DFT results

formula	symmetry	system	theory	average nearest-neighbor distance ⟨dNN⟩ [Å]	slab thickness between the outermost nuclei [Å]	separation of the closest pair of atoms [Å]
Ta4WC5	C2/m	(100) surface, 4.5 Å film	r2SCAN	2.055	3.351	2.015